Simulation summary

YRh2As2 in P4/nmm, tetragonal, (100) face, film thickness 8.3 Å
functional: AM05
theoretical band-gap energy: 0.00 eV

stannite-type Cu2ZnSnSe4, chlorine-on-selenium substitution, 1 out of 16
functional: r2SCAN
lattice constant a: 5.713 angstrom
lattice parameter c: 11.42 angstrom
⟨d⟩ from the doped site to its 4 NNs: 2.618 angstrom
ΔV_atom/V_atom: 0.696 %